Crystal; Space group; System; Functional; Result
NbVN2; Pmm2; +0.5% uniaxial strain along [010]; r2SCAN; "maximum first-shell bond length around nitrogen 2.181 Å; average strain perpendicular to the loading direction -0.091 %"
C28H12F4N4O2S2; P-1; at 1 GPa; r2SCAN+D3(BJ); maximum first-shell bond length around nitrogen 1.157 Å
SnSiN2; Ima2; at 5 GPa; r2SCAN; "maximum first-shell bond length around nitrogen 1.774 Å; volume change -3.287 %"
C6H4BrNO; P21/c; at 4 GPa; HSE06+D3; "maximum first-shell bond length around nitrogen 1.336 Å; volume change -19.40 %"
LaMn2Si2N; Cmmm; +0.5% uniaxial strain along [100]; PBEsol; "maximum first-shell bond length around nitrogen 1.979 Å; average strain perpendicular to the loading direction -0.089 %"
thiourea phase I (CH4N2S); -; -; HSE06+D3; maximum first-shell bond length around nitrogen 1.016 Å
VNO2F6; Cmmm; at 0.5 GPa; HSE06+D3; "maximum first-shell bond length around nitrogen 1.121 Å; volume change -2.897 %"
TaNbN2; Imm2; -2% biaxial strain in the (001) plane; PBEsol; "maximum first-shell bond length around nitrogen 2.250 Å; strain perpendicular to the (001) plane 0.980 %"
C30H16N9; P-1; -; r2SCAN+D3(BJ); maximum first-shell bond length around nitrogen 1.474 Å
Ta3N5; Cmcm; +0.5% biaxial strain in the (100) plane; r2SCAN; "maximum first-shell bond length around nitrogen 2.272 Å; strain perpendicular to the (100) plane -0.471 %"
C22H14N2; P21/c; at 4.5 GPa; r2SCAN+D3(BJ); "maximum first-shell bond length around nitrogen 1.010 Å; volume change -15.13 %"
C18H10Cl2N2O4; P21/c; at 1.5 GPa; r2SCAN+D3(BJ); "maximum first-shell bond length around nitrogen 1.082 Å; volume change -7.628 %"
C14H24N2NiO15P4; C2/c; +2% biaxial strain in the (001) plane; r2SCAN+rVV10; maximum first-shell bond length around nitrogen 1.349 Å
Nb7C2N5; Immm; -; r2SCAN; maximum first-shell bond length around nitrogen 2.273 Å
C3H6N6O5; P21/c; -; r2SCAN+D3(BJ); maximum first-shell bond length around nitrogen 1.390 Å
C5H5NTe3; P-1; at 1.5 GPa; rVV10; "maximum first-shell bond length around nitrogen 1.378 Å; volume change -8.654 %"
C8H10ClN3O; P-1; at 1 GPa; r2SCAN+D3(BJ); "maximum first-shell bond length around nitrogen 1.346 Å; volume change -6.017 %"
TiVCr2N4; Pmmm; at 4 GPa; r2SCAN; "maximum first-shell bond length around nitrogen 2.098 Å; volume change -1.464 %"
C2H5N11O2; P-1; at 1.5 GPa; HSE06+D3; "maximum first-shell bond length around nitrogen 1.347 Å; volume change -7.668 %"
Ba2Sr4N3H3; C2/m; +1.5% biaxial strain in the (010) plane; HSE06; "maximum first-shell bond length around nitrogen 2.695 Å; strain perpendicular to the (010) plane -0.645 %"
C7H10NO5P; P-1; -; r2SCAN+D3(BJ); maximum first-shell bond length around nitrogen 1.044 Å
C2H8ClN5O; P-1; -; r2SCAN+D3(BJ); maximum first-shell bond length around nitrogen 1.391 Å
C5H13Cl3N2Zn; P21; at 4 GPa; HSE06+D3; "maximum first-shell bond length around nitrogen 1.034 Å; volume change -15.46 %"
C2H7N3O2; P-1; -; HSE06+D3; maximum first-shell bond length around nitrogen 1.446 Å
C6N12O16; P21/c; at 1 GPa; HSE06+D3; "maximum first-shell bond length around nitrogen 1.402 Å; volume change -6.225 %"
Y4CNS2; P2/m; +0.8% biaxial strain in the (001) plane; r2SCAN; "maximum first-shell bond length around nitrogen 2.520 Å; strain perpendicular to the (001) plane -0.490 %"
C2Cl4N3P; Cmcm; at 1.5 GPa; HSE06+D3; "maximum first-shell bond length around nitrogen 1.330 Å; volume change -11.32 %"
C12Cl8N4S2; C2/m; at 2 GPa; HSE06+D3; "maximum first-shell bond length around nitrogen 1.446 Å; volume change -13.04 %"
HfZr2VN4; Cm; +0.75% uniaxial strain along [100]; PBEsol; "maximum first-shell bond length around nitrogen 2.300 Å; average strain perpendicular to the loading direction -0.200 %"
Mg4Mo3WN8; Imm2; -; r2SCAN; maximum first-shell bond length around nitrogen 2.153 Å
orthorhombic ZnGeN2; Pna21; -; r2SCAN; maximum first-shell bond length around nitrogen 2.047 Å
C14H10N4O4; P-1; at 1 GPa; HSE06+D3; "maximum first-shell bond length around nitrogen 1.333 Å; volume change -7.068 %"